{"compound": "ordered Cd0.75Zn0.25Se", "space_group": "I-42m", "method": "LDA", "lowest optical phonon at the zone centre (negative if imaginary) [cm⁻¹]": 45.26}